Formula  Functional  Remark  Thermodynamic energy threshold E_thr at 0 K [eV]
process RuFCl(g) + e⁻ → RuCl(g) + F⁺(g) + 2e⁻  CCSD(T)//ωB97X-D3(BJ)  not checked against measurements  22.32